First-principles data

Task: estimate the transition-state theory on r2SCAN+rVV10 result for the etch step *NbBr + *Br → NbBr2(g) (the Nb is an adatom, and takes Br from the terrace) on Nb(110) with 0.8 Br per nm² on its terrace (1.23 nm² cell) (remark: not checked against measurements; the products lie above the transition state).
Answer: log10[k(25 °C)/s⁻¹] for crossing the barrier 5.8, log10[k(250 °C)/s⁻¹] for crossing the barrier 8.8 and log10[k(600 °C)/s⁻¹] for crossing the barrier 10.4

Task: estimate the r2SCAN+rVV10 result for an M-phase (P21/c) ZrO2 (-111) film with 5 layers of metal ions and vacuum on both sides (1 O replaced by 2 Cl apiece on each surface per 44 Å² cell) (remark: not checked against measurements).
Answer: interlayer spacing between cation layers 1 and 2 (numbered from the surface, averaged over both faces) 3.143 angstrom and interlayer spacing between cation layers 2 and 3 (numbered from the surface, averaged over both faces) 3.170 angstrom

Task: estimate the PBE0-D3(BJ) result for the gas-phase reaction Si2Cl6 + H2O → Si(SiCl3)Cl2(OH) + HCl (remark: not checked against measurements; the barrier from the reactants' complex may be much higher).
Answer: single-step enthalpy barrier at 298 K from separated reactants 58.5 kJ mol⁻¹ and activation entropy at 298 K and 1 bar for a single step, relative to separated reactants -147 J/(mol K)

Q: What does ωB97M-V//ωB97X-D3(BJ) give for the process ZrOBr2(g) + e⁻ → ZrBr2(g) + O⁺(g) + 2e⁻ (remark: not checked against measurements)?
A: The thermodynamic threshold energy at 0 K is 21.35 eV.

Q: What does a mean-field microkinetic model on rev-vdW-DF2 (worse than guessing on published processes) give for the CpRh(C2H4)2/purge/O3/purge/H2/purge recipe for thermal ALD of Rh on Rh(111) (doses: 10 Pa for 2 s then 100 Pa for 10 s then 100 Pa for 10 s, with 5 s purges) (remark: this model missed its lab check; the model has no sink for the precursor's carbon, so any that stays limits growth; self-limited growth)?
A: The net Rh loading per cycle at T = 100 °C is 0.69 atoms/nm², the net Rh loading per cycle at T = 200 °C is 2.0 atoms/nm², the net Rh loading per cycle at T = 300 °C is 2.1 atoms/nm² and the net Rh loading per cycle at T = 400 °C is 2.2 atoms/nm².

Q: What does ωB97M-V//r2SCAN+rVV10 give for the reaction O-H* + MoOF4 → O-MoF4(OH)* on amorphous SiO2 with 4.1 OH/nm² (1.45 nm² surface unit cell) (remark: r2SCAN+rVV10 missed its lab check on barriers; one patch of a glass that a learned potential made; the slab has a lower form)?
A: The activation energy E_a referenced to the adsorbed state is 0.99 eV and the transition-state level, with the zero of energy at the separated reactants is -0.03 eV.

Q: What does DFT (r2SCAN) give for a substrate-free layer, 4.04 nm thick, parallel to the (100) plane of iridium (Fm-3m) (thickness of 21 atomic planes) (remark: not checked against measurements)?
A: The E − E_bulk per atom at 0 K is 0.138 eV atom⁻¹ and the surface excess energy based on nominal area at 0 K is 3.12 J/m2.

Task: estimate the ωB97X-D3(BJ) result for an intermediate of the gas-phase ligand exchange MoF6 + AlCl3 → MoClF5 + AlCl2F (singlet, with both the old and the new bonds).
Answer: Mo–F distance (bond broken in the reaction) 2.14 angstrom, Mo–F Mayer BO (bond cleaved in the reaction) 0.37, Al–Cl distance (bond broken in the reaction) 2.23 angstrom, Al–Cl Mayer BO (bond cleaved in the reaction) 0.69, Mo–Cl distance (bond formed in the reaction) 2.59 angstrom and Mayer bond order of the new Mo–Cl bond made by the reaction 0.71